First-principles data

chalcopyrite MgSnAs2, (110) surface plane by r2SCAN+rVV10 -> E_vac − E_VBM 5.43 eV
ScTi2N (R-3m) by DFT (r2SCAN) -> ρ_calc 4.27 g/cm^3, signed distance to the hull of all other phases (positive above) 147 meV per atom, cohesive energy 5.49 eV per atom, DOS at the Fermi level 1.05 per eV per atom
Cs2 In4 O7 (P-31m) by DD-r2SCANH with spin-orbit coupling -> DD-r²SCANH E_g(min. direct) − E_g(fundamental) 0.09 eV
rhombohedral BiFeO3 (R3c) by a switching path (energies and Berry phases in r2SCAN+U) -> intrinsic ferroelectric switching field E_sw 11.6 MV/cm
Ca1 O6 Si1 Te1 (P312) by DFT (r2SCAN) -> ρ_calc 4.55 g/cm^3, signed distance to the hull of all other phases (positive above) 10 meV per atom, cohesive energy 5.20 eV per atom
SrYScTe4 (P2/m) by DFT (r2SCAN) -> shear modulus 22 GPa, E 55 GPa
Ga2 S1 Se2 (Imm2), (130) surface plane by r2SCAN+rVV10 -> E_vac − E_VBM 6.46 eV
MgPd6Cu2 (P42/mnm) by DFT (r2SCAN) -> volume 14.3 A^3/atom
Ba1 Mg1 O8 Si2 Sr2 (P-3m1) by DFT (r2SCAN) -> heat of formation -3.27 eV per atom
n = 3 Ruddlesden–Popper Sr4Ti3O10 by MPB, on r2SCAN with the gap of HSE06 -> min. wavelength for anomalous dispersion (negative β_2) in a waveguide 686 nm
Ba2NF (R-3m) by DFT (r2SCAN) -> ρ_calc 5.46 g/cm^3, signed distance to the hull of all other phases (positive above) -6 meV per atom
Ag1 Cu6 Mo5 O24 V1 (P1) by r2SCAN+U with independent particles and r2SCAN+U's gap -> high-frequency dielectric constant ε_∞ in the independent-particle approximation 5.83, linear absorption coefficient at a wavelength of 589 nm 6.16 per μm, theoretical maximum solar cell efficiency for a film 30 nm thick 3.4 %
Li1 O8 Ti4 (Cm) by DFT (r2SCAN) -> shear modulus 67 GPa, E 180 GPa
Ge3 Mg2 O8 (P63mc) by DFT (r2SCAN) -> volume 10.3 A^3/atom
Co3 Ge5 Tb2 (Ibam), wavelength: 633, thickness: 10 by PBEsol, from the optical spectrum -> plasma frequency ω_p of the free electrons 2.49 eV
cubic NbC by DFT-PBEsol -> phonon-limited resistivity along the most conductive direction at 300 K 17.60 micro-ohm cm, ρ_max/ρ_min over crystal directions 1.00, electron-phonon resistivity at 77 K in the Ziman approximation 1.89 micro-ohm cm, relative temperature coefficient of the electron-phonon resistivity, d(ln ρ)/dT, at 300 K 0.416 % per K, τ_Drude(300 K) 4.8 fs, PBEsol plasma energy 7.58 eV
Mg3ZnSe4 (Pmn21), temperature: 900, bands: hse06, doping: 19 by Boltzmann transport at a constant relaxation time (r2SCAN's bands fitted to HSE06's, with spin-orbit coupling) -> CRTA Seebeck coefficient α at 900 K for 10¹⁹ cm⁻³ electron doping -236 uV/K, electron conductivity effective mass at 900 K and a carrier concentration of 10¹⁹ cm⁻³ 0.22 m_0, N_v*K* for 10¹⁹ electrons/cm³ at T = 900 K 0.9, peak thermoelectric power factor (PF) for electrons at 900 K with a constant relaxation time of 10 fs 8.8 μW/(cm K²), peak thermoelectric power factor (PF) for electrons along the most favorable axis at 900 K with a constant relaxation time of 10 fs 9.0 μW/(cm K²), n-type power factor anisotropy at 900 K (best-axis peak over worst-axis value at the same doping) 1.1
Be1 Hf3 N1 (Cmcm) by the bands' velocities (r2SCAN, with PBEsol's spin-orbit correction) -> ħω_p (r²SCAN) 3.67 eV
KNdO2 (R-3m) by an optimally tuned hybrid (PBE-based) (remark: 4f levels left out) -> computed band gap indirectness (E_dir − E_g) from the optimally tuned hybrid 0.07 eV, tuned short-range Fock exchange fraction α 24.5 %, Wannier function spread (tuning orbital) 1.42 Å²
Al2 Si1 Te1 (I-42d) by r2SCAN+rVV10 -> computed bandgap 1.23 eV
Ge1 N2 Y3 (C2/m) by r2SCAN+D4 -> heat of formation -1.56 eV per atom
Ca1 Cu3 Mn2 O12 Ru2 (C2/m) by DFT (r2SCAN) -> E_p,mid/E_p,max of the three principal plasma energies 0.78, solar absorptance α_s (flat surface) 67 %, T_vis (daylight, 10 nm thick film) 49 %, LSPR quality factor −ε′/ε″ (λ = 633 nm) 0.00, reflectance at 633 nm 31 %, reflectance contrast between polarisations at 633 nm 6 points
P4 Pa3 Ru7 (C2/m) by DFT (r2SCAN) -> E_p,mid/E_p,max of the three principal plasma energies 0.74, solar absorptance α_s (flat surface) 44 %, T_vis (daylight, 200 nm thick film) 0.00 %, LSPR quality factor −ε′/ε″ (λ = 555 nm) 0.00, reflectance at 555 nm 54 %, reflectance contrast between polarisations at 555 nm 4 points
Co1 Mg1 Ni1 (Imma) by DFT (r2SCAN) -> volume 13.2 A^3/atom